Task: estimate the DFT-HSE06 result for a neutral Ti vacancy in Sc4TiN5 in I4/mmm (50-atom cell, from the pure elements) (remark: doubtful: it includes the strain energy of another functional's geometry).
Answer: E_form 4.05 eV

Task: estimate the DFT-HSE06 result for a neutral Sc-on-Y antisite (site 2 of 2) in Y2Sc4O9 in Cm (30-atom cell, from the pure elements).
Answer: E_form 0.07 eV

Q: What does r2SCAN+SOC give for a neutral vacancy on the Sc sublattice (V_Sc) (8-fold site) in Sc3Ir2Cu in P4/mmm (24-atom cell, from the pure elements)?
A: The E_form is 4.34 eV.

Q: What does DFT-r2SCAN give for a neutral vacancy on the Te sublattice (V_Te) in BeZn2Se2Te in P3m1 (24-atom cell, from the pure elements)?
A: The E_form is 3.94 eV.